DFT results

tetragonal barium titanate (110) with a thulium nitride (100) overlayer; r2SCAN+rVV10; ideal work of separation 1.04 J/m2; d_min (film–substrate) 2.23 angstrom; interface dipole (ID) 0.0809 eV
nickel germanide (001) with a nickel arsenide (10-10) overlayer; r2SCAN+rVV10; ideal work of separation 1.87 J/m2; d_min (film–substrate) 2.30 angstrom; work function of NiAs minus that of NiGe 0.490 eV
tungsten diselenide (0001) with a barium stannate (100) overlayer; r2SCAN+rVV10; ideal work of separation 0.524 J/m2; d_min (film–substrate) 2.96 angstrom; interface dipole (ID) 0.562 eV
magnesium metagermanate (110) with a platinum(100) overlayer; r2SCAN+rVV10 (remark: this method failed a lab check: work of separation); ideal work of separation 1.03 J/m2
bismuth oxide (010) with a titanium disulfide (0001) overlayer; r2SCAN+rVV10; ideal work of separation 0.277 J/m2; d_min (film–substrate) 2.96 angstrom; interface dipole (ID) 0.851 eV
silver aluminate (11-20) with a monoclinic bismuth vanadate (110) overlayer; r2SCAN+rVV10; ideal work of separation 1.09 J/m2; d_min (film–substrate) 1.83 angstrom; interface dipole (ID) -0.191 eV
Cs2HgO2(001) with a rhombohedral germanium telluride (11-20) overlayer; r2SCAN+rVV10; ideal work of separation 0.451 J/m2; d_min (film–substrate) 1.82 angstrom; interface dipole (ID) 2.93 eV
Pbcn W2C(010) on C2/c Ta2O5(110); r2SCAN+rVV10 (remark: this method failed a lab check: work of separation); ideal work of separation 2.08 J/m2
niobium(110)–dititanium nitride (111) (anti-rutile structure) interface; r2SCAN+rVV10; ideal work of separation 3.69 J/m2; adhesion energy Wad (capped at twice the metal's surface energy) 3.69 J/m2; Young's contact angle 60.6 °; interfacial spacing d 2.19 angstrom
copper(111) with a vanadium monoboride (010) overlayer; r2SCAN+rVV10; ideal work of separation 4.14 J/m2; d_min (film–substrate) 2.05 angstrom; work function of VB minus that of Cu 0.413 eV
P42/mnm TiO2(110) on F-43m TiCoSb(110); r2SCAN+rVV10; ideal work of separation 1.24 J/m2; d_min (film–substrate) 1.96 angstrom; interface dipole (ID) 0.717 eV
pentaniobium trisilicide (101) with a monoclinic molybdenum dioxide (10-1) overlayer; r2SCAN+rVV10; ideal work of separation 3.19 J/m2; d_min (film–substrate) 2.02 angstrom; work function of MoO2 minus that of Nb5Si3 2.36 eV
nickel(111)–niobium pentoxide (100) (B-type pentoxide structure) interface; r2SCAN+rVV10 (remark: this method failed a lab check: a work of adhesion's change between two substrates); ideal work of separation 1.21 J/m2; adhesion energy Wad (capped at twice the metal's surface energy) 1.21 J/m2; Young's contact angle 121 °
iron platinum (001) with a PaIr3(100) overlayer; r2SCAN+rVV10; ideal work of separation 6.16 J/m2; d_min (film–substrate) 2.61 angstrom; work function of PaIr3 minus that of FePt 0.599 eV
hexagonal molybdenum disulfide (0001) with a barium carbonate (001) overlayer; r2SCAN+rVV10; ideal work of separation 0.286 J/m2; d_min (film–substrate) 3.16 angstrom; interface dipole (ID) -0.394 eV
R-3m NaLuS2(0001) on F-43m GaP(111)B; r2SCAN+rVV10; ideal work of separation 0.937 J/m2; d_min (film–substrate) 2.41 angstrom; interface dipole (ID) -2.80 eV